DFT results

r2SCAN+rVV10 run on CsSr2Cl5 in I-4m2, No. 119 finished: average volume per atom = 36.4 Å³ per atom
r²SCAN run on Fe2Co4BeB2 in I4/mcm, No. 140 finished: enthalpy of formation = -0.20 eV per atom